Compound	Symmetry	System	Theory	Remark	ΔE_sub [eV]
tetragonal CaMgGe	P4/nmm, tetragonal	Ge-site P (PGe), substituted fraction x = 1/8	r2SCAN+D3(BJ)	-	-0.43
monoclinic KZrSe2F	P2_1/m, monoclinic	Se-site I (ISe) (5-fold site), substituted fraction x = 1/16	MS-PBEl	doubtful: it includes the strain energy of another functional's geometry	0.52
tetragonal PbTe3	P4/nmm, tetragonal	Te-site P (PTe) (next to 6 Te), substituted fraction x = 1/24	mBEEF	doubtful: it includes the strain energy of another functional's geometry	1.08
B20 NiSi	P213	Co substituting for Si, 1 in 16	DFT-LDA	doubtful: it includes the strain energy of another functional's geometry	-1.24